Simulation summary

The germanium–vacancy complex (Ge_{Al}–V_{O}) in α-aluminium oxide (charge 0, spin 1/2, about C1 symmetry) was studied in HSE, where its net spin magnetization summed over all Al sites equals 0.35 electrons, its net spin magnetization summed over all Ge sites equals 0.26 electrons and its net spin magnetization summed over all O sites equals 0.39 electrons.
An aluminum–nitrogen divacancy (V_{Al}–V_{N}) in aluminium nitride (charge +1, spin 1/2, about C1 symmetry) was studied in HSE, where its net spin magnetization summed over all Al sites equals 0.01 electrons and its net spin magnetization summed over all N sites equals 0.99 electrons.